Calculated properties

Task: estimate the DFT-r2SCAN result for a W vacancy in a stack of amorphous HfO2 between W(110) electrodes with 6.2 more O per nm² (interface 1, first electrode layer from the oxide, 2 oxygen and 6 tungsten neighbours, N = 8.8×10¹³ cm⁻²) (remark: one site in one model).
Answer: shortest W···W distance across the vacancy site 2.68 angstrom

Task: estimate the RPBE ΔSCF on r2SCAN+rVV10 geometries result for a surface Ta atom (bonded to 5 N, and to F of the adsorbate; 0.7 Å below the adsorbate-free surface's top heavy atom; one of 3 alike) beside reacted MoF6 (split into F5Mo (on N and Ta) and F (on Ta)) on structurally distorted (100)-oriented cubic TaN with a bare surface (coverage 0.65 × 10¹⁴ cm⁻²) (remark: its lab check passed, but had no case like this; the thin slab distorts; the surface is metastable, as it has a lower form; the slab is probably too thin, so it may be 0.4 eV off; its calibration, in a metal, may not carry over; other products may be lower).
Answer: Ta 4f7/2 core-electron binding energy (CEBE) from EF on a scale anchored to one measured line 23.96 eV

Task: estimate the RPBE on r2SCAN+rVV10 geometries result for a shorted capacitor of polar (Pca21) HfO2 (001) between V-ended VN(111) electrodes (8 cation planes thick, rock-salt VN strained to fit the film, abrupt single-domain model, polarization counted from cubic fluorite) (remark: the same calculation in HSE06 missed its lab check).
Answer: EC − EF at the interface that the polarisation points away from 1.42 eV, n-type SBH (polarization into the interface) 1.73 eV, hole barrier Φh at the interface with negative bound polarization charge 3.17 eV and depth of the valence-band maximum below the electrode Fermi level (P toward the interface) 2.86 eV

Q: What does r2SCAN+rVV10 give for magnesium-doped wurtzite ZnO (66.7% of cation sites) ((0001) thin film under -2% biaxial strain, one quasirandom Mg32Zn16O48 supercell) (remark: not checked against measurements)?
A: The c-axis longitudinal speed of sound under open-circuit conditions is 7.91 km/s.

Task: estimate the r2SCAN+rVV10 result for an N atom (in C2H6N; bonded to 2 C, and to 2 Co of the surface) of the adsorbed product of the step SiMe3* → SiMe2* + Me* (earlier: SiMe3(NMe2) dissociates at its bond to NMe2) on bare Co(0001) surface (coverage 1.19 × 10¹⁴ cm⁻²) (remark: the product may have lower forms).
Answer: N-C bond length (min) 1.46 angstrom, max. N-C bond distance 1.47 angstrom, d_min(N_ads–Co_surf) 1.99 angstrom, maximum N–Co bond distance to the substrate 2.02 angstrom and z − z(top heavy atom of the adsorbate-free surface) 1.8 angstrom

Q: What does PBE0-D3(BJ) on r2SCAN+rVV10 geometries give for the reaction B-N + HF → B-F + H-N of one molecule with one B-N bond in amorphous sp²-BN (via the lowest-energy TS located among the bonds studied) (remark: barely checked against measurements; the glass is a bond-switching model; probably about 0.2 eV too low, to judge by coupled cluster on molecules; the molecule may have easier ways to react)?
A: The reaction barrier measured from the molecule's most stable state beside the bond is 0.06 eV.

Q: What does HSE06 on r2SCAN geometries give for an O atom (neighbours Ga at 1.89 Å (which has 4 O), In at 2.08 Å (5 O), In at 2.21 Å (6 O); H at 1.86 Å; 1.86 Å from the defect) at interstitial H (charge 0; as H on metal; nearest metals In at 2.0 Å, In at 2.2 Å, Ga at 2.3 Å, In at 2.5 Å and In at 3.3 Å) in amorphous phase of In-Ga-Zn-O with 4:2:3 cation stoichiometry (remark: a learned potential made the glass; this form is never the stable one in HSE06)?
A: The integrated s spin density within the atom's PAW sphere is 0.009 electrons and the np↑ − np↓ within the atomic PAW sphere is 0.174 electrons.

Task: estimate the BEEF-vdW on rescaled rev-vdW-DF2 geometries result for C_Ru in RuSi(110) (CsCl type, Ru/Si termination, depth 0.2 Å) (optimized geometry has C off its nominal site) (remark: the same calculation in rev-vdW-DF2 missed its lab check on pure metals).
Answer: ΔE for host + CH4(g) → host with C in place of one Ru + 2 H2(g) + Ru(s) 3.85 eV and E_segr from a like site at 4.2 Å depth to this site (negative if exothermic) -1.43 eV